r2SCAN+rVV10 gives Ba3(O2)7 (Amm2) a net moment of 0.47 μB per atom.
r2SCAN+rVV10 gives Al₃AsSe₃ (Cmc2₁) a net moment of 0.00 μB per atom.
DFT-r2SCAN predicts that Rh2FeGa (I4/mmm) has a net moment of 1.13 μB per atom.
r2SCAN+rVV10 predicts that CsY₂AsTe₂ (P3̄m1) has a net moment of 0.00 μB per atom.
DFT-r2SCAN gives Li₂Sr₂GaAlN₄ (P1̄) a net moment of 0.00 μB per atom.
DFT-r2SCAN gives Sr2MgSbO5F (Pc) a net moment of 0.00 μB per atom.
DFT-r2SCAN predicts that Pt₇Al (Fm3̄m) has a net moment of 0.00 μB per atom.
r2SCAN+U gives GdNiO2 (C2/m) a net moment of 0.00 μB per atom.
DFT-r2SCAN gives SrHf₂ZrN₄ (P2/m) a net moment of 0.00 μB per atom.
DFT-r2SCAN gives Rb₂PdGeO₄ (P4₂/m) a net moment of 0.00 μB per atom.
DFT-r2SCAN predicts that CsZr₂As₃ (R3̄m) has a net moment of 0.00 μB per atom.
DFT-r2SCAN predicts that Ti₂CO (R3̄m) has a net moment of 0.00 μB per atom.
DFT-r2SCAN predicts that Ti₉C₆Sb₂ (P3̄1m) has a net moment of 0.00 μB per atom.
HSEsol predicts that Ba₁₆Ag₁₅Sb₁₅NH (Amm2) has a net moment of 0.00 μB per atom.
DFT-r2SCAN predicts that Mn₃Fe₃SiBP (P6̄) has a net moment of 1.64 μB per atom.
DFT-HSE06 gives ZnAu₂GeO₄ (I4̄2d) a net moment of 0.00 μB per atom.